First-principles data

Task: estimate the HSE result for a neutral interstitial H atom (H_{i}) in trigonal Cu2MgSrSi2 (space group P-3m1) (pure-element reservoirs, 24-atom supercell) (remark: doubtful: it includes the strain energy of another functional's geometry).
Answer: E_f -0.35 eV

Task: estimate the HISS result for the monoclinic SnPb4SSe4 (010) surface (space group C2/m) (slab thickness = 4.3 Å).
Answer: electron affinity χ 3.09 eV

Q: What does HSE give for the monoclinic AlGaCl4 (001) surface (space group P2_1/c) (slab thickness = 9.4 Å)?
A: The VBM depth below vacuum is 7.60 eV.

Q: What does EAM (force field) give for the D022 Ni3Mo (100) surface (slab thickness = 5.3 Å)?
A: The specific surface energy is 1.84 J m⁻².